Computed values

- As_2O≡Ga• centre near the interface of Al2O3 on Ga-terminated GaAs(001), 0.8 Å into the GaAs from interface 1, the upper cation-terminated (001) face of GaAs against Al2O3, total charge -1, reaction: Ga-H + H in a bond of the channel → bare Ga + H2: HISS (remark: one path at one site in one model; the H2 is bound to the site; an end point may not be fully relaxed; not checked against measurements) energy of the transition state relative to the neutral dangling bond alone, H2 in the gas and an electron at the conduction edge of GaAs 0.19 eV, energy of the final state relative to the neutral dangling bond alone, H2 in the gas and an electron at the conduction edge of GaAs 0.07 eV